Calculated properties

ZrWSi2 (Pmc21) / PBEsol (remark: doubtful: it relaxed to a cell whose proportions differ from the given one's by over 8%) / density of states within about 0.2 eV of the Fermi energy: 0.661 states/eV per atom
HfReS2Te2 (P3m1), on the lattice of MoReS2Te2 / rev-vdW-DF2 / density of states within about 0.2 eV of the Fermi energy: 0.901 states/eV per atom
ZrSnSe4, sheet / PBE / density of states within about 0.2 eV of the Fermi energy: 0.195 states/eV per atom
Ni2Pt3MnPd2 (Cmmm) / r²SCAN / density of states within about 0.2 eV of the Fermi energy: 1.122 states/eV per atom / degree of spin polarisation around E_F: -34.40 % / max. atomic spin moment m_s: 3.889 μ_B